Computed values

We ran r²SCAN on manganese atom replacing iridium at the Σ3 [1-10](111) symmetric tilt grain boundary in IrAl of CsCl type (area per solute atom of 0.62 nm²) (remark: not checked against measurements) and found that its energy of the solute at its most stable segregation site minus that on a substitutional site in bulk IrAl is 0.05 eV.